Computed values

Formula	Symmetry	System	Functional	Remark	Highest spin moment of any atom [μ_B]
MgP₂TiS₆	C2, #5	sheet, 2L	DFT-HSE06	not the ground state	1.338